Computed values

Task: estimate the r2SCAN meta-GGA result for interstitial H in Ti4NbN5 (C2/m) (remark: in a cell of 20 atoms).
Answer: H binding energy (one added atom) -2.23 eV and volume occupied by a single inserted H atom 4.2 Å³

Q: What does r2SCAN meta-GGA give for interstitial H in LiScTe2 (Fd-3m)?
A: The H binding energy (one added atom) is -1.48 eV, the volume occupied by a single inserted H atom is 0.0 Å³ and the change in total magnetic moment of the cell on adding one H atom is 0.00 μB.

Q: What does r2SCAN meta-GGA give for a H interstitial defect (H_i) in tetragonal Sc5In7Sn8 (P4/m)?
A: The H binding energy (one added atom) is -0.68 eV, the volume occupied by a single inserted H atom is 5.5 Å³ and the change in total magnetic moment of the cell on adding one H atom is 0.00 μB.

Task: estimate the r2SCAN+U result for a H interstitial defect (H_i) in cubic MgMo2O4 (Fd-3m).
Answer: H binding energy (one added atom) -2.37 eV, volume occupied by a single inserted H atom 1.8 Å³ and change in total magnetic moment of the cell on adding one H atom 1 μB

Q: What does r2SCAN meta-GGA give for interstitial H in V2Mn (P-3m1) (remark: in a cell of 18 atoms)?
A: The H binding energy (one added atom) is 0.17 eV and the volume occupied by a single inserted H atom is 5.7 Å³.

Q: What does r2SCAN meta-GGA give for a H interstitial defect (H_i) in orthorhombic Dy2NiSi6 (Cmce) (remark: 4f moments left out)?
A: The H binding energy (one added atom) is -0.31 eV, the volume occupied by a single inserted H atom is 0.8 Å³ and the change in total magnetic moment of the cell on adding one H atom is 0.00 μB.

Task: estimate the r2SCAN meta-GGA result for a H interstitial defect (H_i) in hexagonal HfTi2N3 (P6_3/mmc).
Answer: H binding energy (one added atom) -0.57 eV, volume occupied by a single inserted H atom 2.9 Å³ and change in total magnetic moment of the cell on adding one H atom 0.00 μB

Task: estimate the r2SCAN meta-GGA result for interstitial H in MgB2N2 (R-3m).
Answer: H binding energy (one added atom) -3.00 eV, volume occupied by a single inserted H atom 5.7 Å³ and change in total magnetic moment of the cell on adding one H atom 1 μB

Task: estimate the r2SCAN meta-GGA result for a H interstitial defect (H_i) in monoclinic Hf6Zr8N19 (C2/m).
Answer: H binding energy (one added atom) 1.98 eV, volume occupied by a single inserted H atom 2.1 Å³ and change in total magnetic moment of the cell on adding one H atom 0.00 μB

Task: estimate the r2SCAN meta-GGA result for interstitial H in ZrP (Fm-3m).
Answer: H binding energy (one added atom) -1.12 eV, volume occupied by a single inserted H atom 2.4 Å³ and change in total magnetic moment of the cell on adding one H atom 0.00 μB

Q: What does r2SCAN+rVV10 give for a H interstitial defect (H_i) in orthorhombic MgAl2Sb2Te (Imm2)?
A: The H binding energy (one added atom) is -1.34 eV, the volume occupied by a single inserted H atom is 0.6 Å³ and the change in total magnetic moment of the cell on adding one H atom is 0.72 μB.

Task: estimate the r2SCAN meta-GGA result for a H interstitial defect (H_i) in cubic Mg3GaN (Pm-3m).
Answer: H binding energy (one added atom) -0.11 eV, volume occupied by a single inserted H atom 0.8 Å³ and change in total magnetic moment of the cell on adding one H atom 0.00 μB

Q: What does r2SCAN meta-GGA give for a H interstitial defect (H_i) in tetragonal tantalum tetratelluride (TaTe4) (P4/ncc)?
A: The H binding energy (one added atom) is -0.94 eV, the volume occupied by a single inserted H atom is 13.1 Å³ and the change in total magnetic moment of the cell on adding one H atom is 0.00 μB.

Q: What does r2SCAN meta-GGA give for interstitial H in LaPdIn (P-62m)?
A: The H binding energy (one added atom) is 0.34 eV, the volume occupied by a single inserted H atom is 3.0 Å³ and the change in total magnetic moment of the cell on adding one H atom is 0.00 μB.

Q: What does r2SCAN meta-GGA give for interstitial H in HfCoGa5 (P4/mmm)?
A: The H binding energy (one added atom) is -0.84 eV, the volume occupied by a single inserted H atom is 3.0 Å³ and the change in total magnetic moment of the cell on adding one H atom is 0.00 μB.

Task: estimate the BEEF-vdW result for interstitial H in Sc4Zr2Ti3Al19 (P4/mmm).
Answer: H binding energy (one added atom) 0.82 eV and volume occupied by a single inserted H atom 0.4 Å³